DFT results

RPBE on r2SCAN+rVV10 geometries gives a shorted capacitor of wurtzite AlN (0001) between Pt(111) electrodes (8 cation planes thick, fcc Pt strained to fit the film, abrupt single-domain model, with 1/3 N removed for each outermost cation at its top interface, polarized toward the top interface) (remark: not checked against measurements; an electrode reconstructed; an electrode reconstructed in the reference capacitor) a shift of the top interface's electron barrier from the stoichiometric interface's of -1.87 eV.

r2SCAN+rVV10 gives a shorted capacitor of polar (Pca21) Hf0.5Zr0.5O2 (001) between W(110) electrodes (8 cation planes thick, ordered alloy, bcc W strained to fit the film, abrupt single-domain model, polarization counted from cubic fluorite, with V in place of all the outermost cations and 1/2 O added for each outermost cation at its top interface, polarized toward the top interface) (remark: not checked against measurements; sensitive to spin) a shift of the top interface's electron barrier from the stoichiometric interface's of 0.50 eV.

TASK on r2SCAN+rVV10 geometries gives the short-circuited TiN(111)/Pca2_1-Hf₀.₅Zr₀.₅O₂(001)/TiN(111) heterostructure with each electrode terminated by its Ti plane (film: 8 cation layers of ordered alloy, electrodes: rock-salt TiN strained to film, model: abrupt and single-domain, P reference: cubic fluorite, top interface: 1/2 F added per outermost cation, P direction: toward top) (remark: not checked against measurements; sensitive to spin; the reference film became distorted at an interface) a shift of the top interface's electron barrier from the stoichiometric interface's of 0.49 eV.

RPBE on r2SCAN+rVV10 geometries predicts that a shorted capacitor of polar (Pca21) Hf0.5Zr0.5O2 (001) between Mo(110) electrodes (8 cation planes thick, ordered alloy, bcc Mo strained to fit the film, abrupt single-domain model, polarization counted from cubic fluorite, with 1/2 O added for each outermost cation at its top interface, polarized toward the top interface) (remark: not checked against measurements) has a shift of the top interface's electron barrier from the stoichiometric interface's of 0.05 eV.

LDA on r2SCAN+rVV10 geometries predicts that a wurtzite-phase Al₀.₆₇Sc₀.₃₃N(0001) layer between two tungsten (110) contacts held at the same potential (8 cation planes thick, ordered alloy with zigzag chains of the rarer cation, bcc W strained to fit the film, abrupt single-domain model, with 1/3 N removed for each outermost cation at its top interface, polarized toward the top interface) (remark: not checked against measurements) has a shift of the top interface's electron barrier from the stoichiometric interface's of -0.34 eV.

r2SCAN+rVV10 predicts that the short-circuited TaN(111)/Pca2_1-Hf₀.₅Zr₀.₅O₂(001)/TaN(111) heterostructure with each electrode terminated by its Ta plane (film: 8 cation layers of ordered alloy, electrodes: rock-salt TaN strained to film, model: abrupt and single-domain, P reference: cubic fluorite, top interface: 1/2 H added per outermost cation, P direction: toward top) (remark: not checked against measurements; an electrode reconstructed; an electrode reconstructed in the reference capacitor) has a shift of the top interface's electron barrier from the stoichiometric interface's of -0.90 eV.